Computed values

B2 RuAl (space group Pm-3m), Sn substituting for Ru, 1 in 16; optB88-vdW; electronic density of states near the Fermi level (within about 0.4 eV) 0.622 states/eV per atom